Relaxed structures from a DFT study of an O vacancy near the interface of amorphous La2O3 on amorphous HfO2

They can include metastable forms and reference structures, such as a clean host or a free molecule. Learned potentials proposed many of the starting structures, and made any amorphous part.

A periodic cell (Hf80La72O267), relaxed in HSE06:
419
Lattice="11 11 0 -11 11 0 0 0 24.8596" pbc="T T T"
La -9.04 9.195 0.055
La 1.973 9.213 0.1
La 1.211 4.71 0.269
O 4.428 6.175 0.309
Hf -1.302 7.163 0.335
O 4.458 17.181 0.298
Hf -1.402 18.122 0.296
O -2.737 13.172 0.367
O 8.297 13.227 0.359
La 1.121 15.757 0.508
O 0.529 18.42 0.738
La -3.44 10.596 0.849
O 0.603 7.409 0.875
O -10.279 10.856 0.859
O 0.728 10.866 0.89
La 7.637 10.521 0.958
La 4.481 12.936 1.128
La -6.613 12.959 1.08
La -3.41 4.417 1.399
O -2.137 8.588 1.396
O 0.323 3.055 1.473
O -5.087 8.637 1.528
La -3.393 15.334 1.46
O -2.14 19.472 1.502
O 5.92 8.587 1.597
O 0.306 13.935 1.571
O -1.402 16.525 1.566
O -1.507 5.692 1.716
O -8.14 8.537 2.028
O 2.895 8.647 2.057
O -4.992 11.625 2.254
O 6.097 11.578 2.337
O -7.206 14.758 2.392
O 4.262 14.71 2.52
La 4.017 16.975 2.745
La 4.057 5.947 2.862
O 1.519 16.631 2.925
O -4.59 5.842 2.975
La -10.229 11.749 2.963
La 0.861 11.773 2.998
O -7.752 11.784 3.143
O -4.598 16.694 3.057
La -6.433 9.777 3.162
O 3.341 11.854 3.202
La 0.757 18.858 3.169
La -3.223 7.78 3.345
La 0.867 7.962 3.347
La 4.594 9.762 3.256
O 9.456 11.19 3.357
O -2.875 3.545 3.487
O -1.395 11.246 3.537
O -2.834 14.451 3.541
La -3.31 18.669 3.469
La -0.342 4.276 3.639
La -0.409 15.137 3.65
O 1.605 5.842 3.711
La -3.418 12.188 4.024
La 7.624 12.33 4.042
O -1.218 7.884 4.437
O -1.208 18.734 4.428
O 1.062 20.907 4.378
O 0.997 2.556 4.49
O -4.321 9.479 4.457
O 1.173 9.991 4.5
O 1.106 13.593 4.542
La -7.506 13.716 4.533
O 6.599 9.321 4.565
La 3.553 13.77 4.595
La -4.449 4.664 5.01
O 4.29 4.904 5.035
O 3.88 8.124 4.972
O -7.038 8.329 5.015
O 4.173 16.101 4.987
O -5.198 13.247 5.267
La -4.405 15.486 5.272
O 5.876 13.429 5.461
La 9.899 10.007 5.626
O -3.653 6.679 5.737
La -1.078 10.078 5.692
O -0.921 4.361 5.811
O -3.646 17.611 5.826
O -0.852 15.315 5.869
La -8.317 10.372 6.142
O -2.574 11.838 6.206
O 8.545 11.856 6.167
La 2.604 6.352 6.334
La 2.687 10.434 6.264
O 0.678 7.59 6.532
La -5.168 8.382 6.456
O 0.78 18.469 6.527
La -1.393 6.537 6.598
La 5.667 8.162 6.556
La 2.81 17.422 6.571
La -1.33 17.484 6.613
O -8.163 12.888 6.7
O 2.908 12.872 6.756
La 0.52 2.59 6.856
La 0.603 13.626 6.918
O 5.102 10.395 7.139
O -5.926 10.488 7.114
O -10.376 10.737 7.079
O 0.611 10.83 7.188
La 6.644 12.115 7.435
La -4.427 12.257 7.428
O 1.685 4.472 7.623
O -1.92 8.789 7.627
O -1.768 19.76 7.612
O 1.794 15.502 7.689
O -7.901 8.64 7.79
O 3.063 8.651 7.828
O 4.278 5.791 7.898
O -4.521 14.546 7.95
O 4.5 16.627 8.053
La -7.119 14.464 8.254
La 3.947 14.362 8.391
La 0.656 8.803 8.541
La 0.669 19.81 8.497
O 6.507 14.029 8.742
O -1.395 5.917 8.868
O -1.353 16.943 8.919
O 5.946 8.061 9.085
O -5.069 8.157 9.086
O 0.488 2.28 9.258
La -6.639 9.942 9.341
O 0.519 13.349 9.323
La 4.36 9.882 9.397
O 7.481 11.1 9.475
O -3.567 11.272 9.52
La 8.107 8.886 9.637
O 4.353 12.221 9.65
O -6.542 12.349 9.565
La -3.269 15.807 9.576
La -3.268 4.799 9.682
La -2.943 8.987 9.668
La 0.525 4.855 9.886
La 0.621 15.892 9.911
La 3.931 6.573 9.979
O 1.669 7.05 10.012
O 2.092 10.245 10.02
O -8.881 10.28 9.976
O 1.786 18.037 9.988
La 4.066 17.577 10.066
La -1.294 12.017 10.197
La 9.692 11.985 10.198
O -0.721 20.635 10.328
O 2.855 4 10.354
O -0.757 9.632 10.357
O 2.894 14.964 10.42
O -1.699 3.477 10.598
O -1.874 14.36 10.557
La -8.868 12.404 10.665
La 2.116 12.353 10.76
O -5.11 15.093 11.115
La 6.083 12.859 11.174
O 5.835 15.156 11.243
La -4.897 12.787 11.302
O 3.906 8.537 11.547
O -7.059 8.573 11.572
La 1.345 19.824 11.729
O -3.158 5.946 11.791
La 1.309 8.818 11.763
O -3.152 16.934 11.755
O -2.67 12.196 12.134
O 8.298 12.234 12.075
O 0.074 1.32 12.187
O 0.056 12.351 12.22
O 4.398 5.878 12.334
O -3.351 9.548 12.327
O 7.677 9.546 12.298
O 0.91 4.665 12.413
O -0.235 7.128 12.385
O -7.186 12.658 12.363
O 3.84 12.681 12.383
O 0.924 15.679 12.406
O 4.397 16.918 12.409
O -0.215 18.146 12.359
La 3.11 3.921 12.76
La 3.145 14.922 12.789
Hf -4.651 16.146 12.816
La -1.379 3.253 12.889
Hf -4.636 5.171 12.911
La -1.411 14.246 12.879
La -2.344 7.69 13.121
La -2.343 18.68 13.101
O -8.984 10.698 13.217
O 2.027 10.743 13.187
Hf 4.223 7.689 13.323
O -3.819 14.317 13.349
Hf -6.776 7.727 13.358
O 7.219 14.341 13.395
O 2.217 7.472 13.569
Hf -2.974 10.987 13.622
Hf 8.003 11.012 13.571
O -4.999 11.78 13.589
O 6.011 11.781 13.581
O 2.217 18.502 13.573
O -4.777 7.223 13.712
O 6.218 7.19 13.663
Hf 0.718 6.169 13.815
Hf 0.728 17.182 13.799
Hf -7.161 11.382 13.995
Hf 3.869 11.387 13.989
Hf 0.378 0.556 14.098
O -1.147 9.893 14.126
O 9.837 9.889 14.117
Hf 0.4 11.585 14.125
O 4.38 9.438 14.401
O -6.6 9.464 14.443
O -1.458 1.497 14.508
O -1.428 12.524 14.543
O -5.804 15.373 14.47
O 5.202 15.373 14.514
O 1.286 2.27 14.601
O 1.324 13.286 14.608
O -0.432 4.577 14.728
O -0.422 15.58 14.713
O -3.113 16.847 14.839
O 2.364 5.013 14.868
O -3.124 5.849 14.861
O 2.373 16.04 14.885
O -0.703 7.253 15.044
Hf -4.737 13.464 14.951
Hf 6.276 13.463 14.956
O -0.701 18.252 15.025
O -6.832 12.995 15.072
O 4.186 12.989 15.085
O 7.628 8.959 15.444
O -6.556 7.074 15.503
O 4.438 7.053 15.464
O -3.352 8.975 15.456
Hf 6.536 7.12 15.742
O -3.525 11.77 15.655
O 7.463 11.767 15.66
Hf -4.454 7.141 15.778
O -8.294 10.883 15.912
O 2.698 10.873 15.899
Hf 1.101 3.696 15.953
Hf 1.11 14.713 15.955
O -2.946 3.3 16.071
Hf 4.101 4.888 16.112
Hf -1.287 8.961 16.07
O -2.965 14.299 16.053
Hf 4.098 15.907 16.135
Hf -1.602 16.491 16.139
Hf -1.302 19.955 16.055
Hf -1.61 5.482 16.159
O -0.027 11.019 16.186
O 10.964 11.025 16.174
Hf -7.061 9.12 16.432
Hf 3.929 9.109 16.398
O -5.888 11.037 16.504
O 5.102 11.005 16.478
Hf 9.254 12.45 16.63
Hf -1.735 12.463 16.659
O 2.88 3.428 16.861
O 0.392 5.658 16.893
O -5.572 14.036 16.863
O 5.448 14.015 16.886
O 2.891 14.436 16.868
O 0.401 16.662 16.892
Hf 6.815 10.248 17.027
Hf -4.175 10.276 17.041
O -2.313 18.22 17.049
O -2.315 7.218 17.068
O -0.323 2.883 17.165
O -5.087 5.581 17.224
O 2.217 8.384 17.192
O 5.728 8.447 17.206
O -5.249 8.473 17.228
Hf -7.249 12.534 17.17
Hf 3.765 12.531 17.175
O -0.317 13.903 17.163
O -5.088 16.578 17.188
O 2.216 19.385 17.193
O -2.178 10.459 17.432
O 8.811 10.461 17.427
Hf -9.572 10.354 17.547
O 3.331 6.041 17.627
Hf 1.441 10.361 17.559
O -0.161 8.962 17.748
O 3.335 17.044 17.66
O -0.175 19.963 17.728
Hf -3.903 14.67 17.846
Hf 7.11 14.654 17.868
O -2.263 4.906 18.042
O -2.265 15.9 18.014
O -9.165 12.376 18.056
O 1.847 12.386 18.052
O -3.109 12.828 18.199
O 7.931 12.83 18.215
Hf 1.425 6.601 18.301
O -7.526 10.325 18.266
O 3.478 10.329 18.263
Hf 1.42 17.605 18.311
O 1.417 4.523 19.015
Hf -6.173 6.243 18.988
Hf 4.823 6.277 18.957
O -4.758 10.326 18.99
O 6.23 10.308 18.979
O 1.406 15.53 19.041
O -0.892 12.066 19.134
O -6.391 12.703 19.138
O -0.875 1.047 19.205
Hf 0.561 2.639 19.169
Hf -2.122 6.539 19.194
O -2.534 8.521 19.24
O 8.469 8.513 19.235
O 4.608 12.693 19.152
Hf 0.571 13.644 19.176
Hf -2.137 17.525 19.176
Hf -1.153 10.027 19.33
Hf 9.843 10.013 19.334
O -0.152 6.961 19.648
O -10.073 10.276 19.559
O 0.923 10.327 19.578
O -4.173 17.551 19.595
O -0.168 17.957 19.631
O -4.159 6.521 19.659
O 4.454 4.582 19.833
Hf -6.537 10.807 19.936
Hf 4.462 10.8 19.948
O -3.974 14.438 19.851
O 7.009 14.41 19.869
O 4.422 15.561 19.871
O 2.714 6.657 20.08
O -6.227 7.945 20.079
O 4.782 7.947 20.106
O 2.697 17.657 20.099
Hf -4.327 8.637 20.158
Hf 6.684 8.642 20.164
O -1.072 3.322 20.309
Hf -2.56 12.877 20.347
O -1.06 14.318 20.308
Hf 8.434 12.857 20.36
O 1.721 2.633 20.84
Hf 2.436 4.695 20.82
O 8.438 10.749 20.79
O -2.518 10.77 20.79
Hf 5.242 13.847 20.813
Hf -5.738 13.864 20.777
O 1.69 13.643 20.878
Hf 2.416 15.694 20.857
O -0.651 9.133 21.243
O -7.848 9.67 21.159
O 3.148 9.66 21.154
O -1.962 16.847 21.243
O -1.931 5.88 21.289
O -0.678 20.168 21.26
O -5.278 9.966 21.397
O 5.728 9.967 21.418
O 0.651 5.226 21.517
Hf -9.781 9.959 21.473
Hf 1.228 9.971 21.486
O -6.883 12.076 21.646
O -4.3 12.699 21.629
O 0.648 16.255 21.592
O 4.117 12.071 21.668
O 6.699 12.688 21.66
Hf -7.396 7.665 21.838
O -3.425 7.967 21.805
O 7.576 7.952 21.811
Hf -0.177 7.04 21.929
Hf 3.617 7.669 21.854
Hf -0.207 18.056 21.898
O -7.259 14.524 22.022
O 3.707 14.504 22.069
Hf -0.896 4.055 22.258
Hf -0.886 15.056 22.276
O -4.857 15.255 22.313
O 6.093 15.26 22.296
O -1.903 2.201 22.409
O 1.543 8.141 22.426
O -1.927 13.212 22.403
O 1.526 19.139 22.427
Hf -3.658 5.956 22.479
Hf -2.411 9.585 22.528
Hf -3.606 16.959 22.528
O 3.006 5.863 22.584
Hf 8.555 9.592 22.551
O 3.014 16.865 22.582
O -5.616 6.722 22.683
O 5.402 6.695 22.718
O -9.905 11.459 22.682
O 1.099 11.458 22.715
Hf -8.518 13.034 22.805
Hf 2.459 13.057 22.881
Hf -6.015 10.733 23.108
Hf 5.005 10.743 23.136
O 0.642 3.144 23.358
O -2.616 4.406 23.394
O -1.264 8.113 23.366
O 0.617 14.171 23.419
O -1.294 19.095 23.364
Hf -3.738 13.585 23.474
Hf 7.264 13.575 23.492
O -2.592 15.398 23.459
Hf 4.526 4.792 23.613
O -6.894 8.844 23.645
Hf 4.485 15.775 23.634
O -0.395 5.765 23.666
O 4.115 8.845 23.656
O -4.304 9.469 23.807
O 6.705 9.443 23.855
O 9.078 10.744 23.998
O -1.921 10.765 23.956
O -7.635 11.602 24.119
O 3.386 11.618 24.144
O -4.953 12.006 24.187
O 6.085 11.982 24.238
O 3.078 3.413 24.366
O -3.571 6.642 24.426
O 3.068 14.444 24.466
O -3.571 17.645 24.483
La -0.526 1.461 24.57
Hf -5.298 7.771 24.615
La -0.523 12.455 24.601
Hf 5.682 7.764 24.665
O 5.873 14.634 24.742
O -5.138 14.645 24.776
